Calculated properties

HSE predicts that the MgHf2Zr(110) surface (P4mm, tetragonal) (6.6 Å thick film) (remark: doubtful: it includes the strain energy of another functional's geometry) has a surface energy γ of 1.66 J m⁻². r2SCAN+rVV10 predicts that a sheet of Zr3NbS8 (R-3m) (2 layers) has a cleavage energy of 0.30 J m⁻². r2SCAN+D3(BJ) gives a two-dimensional (2D) nanosheet of ordered ZrSe0.75Te1.25 (Pm, monoclinic) (2-layer) a DOS near EF (about ±0.2 eV) of 0.127 states/eV per atom. HSEsol predicts that the Zn2GaPN4(100) surface (I-4, tetragonal) (6.7 Å thick film) (remark: doubtful: the cell's symmetry or starting geometry may have kept it from a lower structure) has a calculated minimum direct energy gap of 1.391 eV. r²SCAN gives Se substituting for Cu in La2Cu2O5 (Pbam) (1 in 8) (remark: doubtful: the cell's symmetry or starting geometry may have kept it from a lower structure) an average distance from the dopant site to its 4 nearest neighbors of 1.985 angstrom. SCAN predicts that the Cd3STe2(100) surface (Imm2, orthorhombic) (11.1 Å thick film) has an E_vac − E_CBM of 4.03 eV. PET-MAD-S 1.6 (machine-learned potential) predicts that Cu5AuAg2In6Sn2 (Fmm2, orthorhombic) has a K0 of 71 GPa. HISS gives ordered Zr0.875Ti0.125N (P4/mmm, tetragonal) a DOS near EF (about ±0.4 eV) of 0.277 states/eV per atom. N12 gives Sr2NiZn3Ga4 (C222, orthorhombic) a DOS near EF (about ±0.4 eV) of 0.477 states/eV per atom. HSEsol predicts that Ti substituting for Y in Ba3YSb3 (C2/c) (1 in 4) has a calculated largest gap near EF of 0.556 eV, a calculated E_LUMO − E_HOMO of 0.556 eV, a net spin magnetisation per cell of 1 μB and a largest single-site spin moment (m_max) of 1.042 μB. r2SCAN+SOC gives the TaNb4Si3(101) surface (I4/mcm, tetragonal) (9.0 Å thick film) a workfunction of 3.97 eV. SCAN+rVV10 predicts that a neutral vacancy on the Ga sublattice (site 2 of 4) in La2Au3Ga5 (P-4m2, tetragonal) (calculated in a cell of 30 atoms) has a DOS near EF (about ±0.4 eV) of 0.448 states/eV per atom. r2SCAN+rVV10 gives the RhCo2Pt(100) surface (I-4m2, tetragonal) (7.4 Å thick film) a surface energy γ of 2.64 J m⁻². r2SCAN+D3(BJ)-ATM predicts that SbSeCl (C2/m) has a directionally averaged hole effective mass (harmonic mean) of 0.564 m_e. GGA-PBEsol gives a neutral Rb vacancy in Rb2NiF4 (I4/mmm) (28-atom cell, from the pure elements) an E_f of 3.93 eV. LDA gives the VIrAl2(110) surface (Fm-3m, cubic) (6.4 Å thick film) a workfunction of 4.81 eV. GGA-PBEsol predicts that an Ir-on-Au substitution in A15 Ta3Au (1 in every 8 substituted) has a DOS near EF (about ±0.4 eV) of 1.041 states/eV per atom. GGA-PBEsol gives PbAl2SnO6 (Amm2) an atomic volume of 11.3 A^3/atom. r²SCAN gives TaZrS4 (P2/m) a DOS near EF (about ±0.4 eV) of 0.376 states/eV per atom. PBEsol+DMFT gives Rb2NbI6 (Fm-3m, cubic) a maximum dynamically screened moment of a d shell in the paramagnetic state of 0.986 μB, a maximum short-time (τ = 0) d-shell moment of 1.761 μB and an effective mass enhancement of 2.128. vdW-DF2 predicts that Ir substituting for V (4-fold site) in beta-V2O5 (P21/m) (1 in 8) has a net spin magnetisation per cell of 2 μB and a largest single-site spin moment (m_max) of 0.889 μB. WC predicts that a Zn-on-Al substitution in AgAlGeO4 (I-4, tetragonal) (1 in every 5 substituted) (remark: doubtful: it includes the strain energy of another functional's geometry) has a ΔE_sub of 5.03 eV. HSE gives TaIr2Cu (I4/mmm, tetragonal) a calculated band gap of 0.00 eV. HSE gives the (11-20) surface of Na2LiCoH6 (P-3m1) (5.0 Å film) a calculated band gap of 4.21 eV.